Calculated properties

## an O vacancy with added 2 H near the interface of amorphous ZrO2 on amorphous Al2O3, 0.1 Å into the amorphous Al2O3 from interface 1
DFT-r2SCAN results
remark: one site in one model; one charge is only metastable; the glass itself may hold the carrier; the passivant doesn't stay bonded at the defect; the same calculation in HSE06 missed its lab check
+3/+2 trap level above the valence band edge of amorphous ZrO$_2$: -0.35 eV

## missing O atom near the interface of amorphous ZrO$_2$ with amorphous SiO$_2$, site in the amorphous SiO$_2$ film, 4.1 Å off interface 2, CN = 2 (Si)
HISS results
remark: one site in one model; a metastable level in HSE06; not converged with the cell's size; the same calculation in HSE06 missed its lab check
+2/+1 trap level above the valence band edge of amorphous ZrO$_2$: 3.65 eV